Computed values

vdW-DF-C09 gives an antimony-for-phosphorus substitution (next to 1 B) in Al₂BP₂As (space group No. 156) (1-in-18 replacement) (remark: doubtful: it includes the strain energy of another functional's geometry) a substitution energy of 2.08 eV. PBEsol gives Zr substituting for Hf in beta-HfMo2O8 (space group C2/c) (1 in 4) a substitution energy of 0.10 eV.